formula  space group  case  theory  result
rhombohedral AlSc₃O₆ (aluminum scandium oxide)  R3, no. 146  -  PBE  V/N 11 Å^3/atom
cubic CsKO (cesium potassium oxide)  F-43m, no. 216  (111)-plane biaxial strain: -0.8%  LDA  V/N 24 Å^3/atom
rhombohedral HgZnSeTe  R3m, no. 160  -  MACE-MPA-0 (machine-learned potential)  formation energy -0.3 eV atom⁻¹
rhombohedral ZnGeTi₂O₆  R3, no. 146  (0001)-plane biaxial strain: -3%  HSE03  theoretical band-gap energy 1.7 eV
cubic intermetallic LiAg₂Cd  Fm-3m, no. 225  -  PBE  mass per unit volume 7.692 g cm⁻³; average distance from each atom to its closest neighbor 2.864 Å; a-axis length 6.614 Å; mean distance d_avg of the 8 nearest atoms from the Cd site 2.864 Å
H₂CdO₂  -  two-dimensional crystal  PBEsol+SOC  ionization potential 4.3 eV
tetragonal Sr₂RuFeO₆ (strontium ruthenium iron oxide)  P4/mmm, no. 123  +1.5% strain applied along the [110] axis  PBEsol  mean lateral strain ε_lat -0.409 %
rhombohedral AuInO₂ (gold indium oxide)  R-3m, no. 166  keeping the AgInO₂ lattice  PBEsol  elastic stiffness constant C13 107.5 GPa; elastic stiffness constant C33 334.6 GPa; elastic stiffness constant C44 19.56 GPa; Poisson's ratio (Voigt–Reuss–Hill average) 0.374; polycrystalline P-wave velocity 4.319 km s⁻¹; transverse elastic wave velocity in the polycrystal 1.937 km s⁻¹